Calculated properties

monoclinic MoScCa$_{2}$O$_{6}$ (C2/m)
functional: r²SCAN+U
shear modulus: 81.6 GPa
Young's modulus: 210 GPa
Poisson ratio: 0.29
density: 4.33 g/cm³
hydrostatic bulk modulus: 164 GPa
universal anisotropy index: 0.25

BiFeIn2O6 (R3)
functional: HSE06
calculated band gap: 2.86 eV

monoclinic CrV$_{11}$B$_{8}$ (P2/m)
functional: r²SCAN
permittivity at 633 nm (ε1): 2.9
permittivity at 633 nm (ε2): 24

triclinic C$_{14}$H$_{15}$N$_{3}$O$_{4}$S (P$\bar{1}$)
functional: r²SCAN+rVV10
electron effective mass: 26.00 m_e